{"formula": "inverse spinel CuGa2O4", "sg": "Imma", "xc": "r2SCAN", "vibrational free energy at 50 K [meV/atom]": 68, "vibrational free energy at 100 K [meV/atom]": 67, "vibrational free energy at 200 K [meV/atom]": 60, "vibrational free energy at 298 K [meV/atom]": 45, "vibrational free energy at 600 K [meV/atom]": -35, "vibrational free energy at 1000 K [meV/atom]": -197}
{"formula": "quartz-type boron phosphate", "sg": "P3₁21", "xc": "r2SCAN", "vibrational free energy at 50 K [meV/atom]": 119, "vibrational free energy at 100 K [meV/atom]": 118, "vibrational free energy at 200 K [meV/atom]": 114, "vibrational free energy at 298 K [meV/atom]": 106, "vibrational free energy at 600 K [meV/atom]": 53, "vibrational free energy at 1000 K [meV/atom]": -64}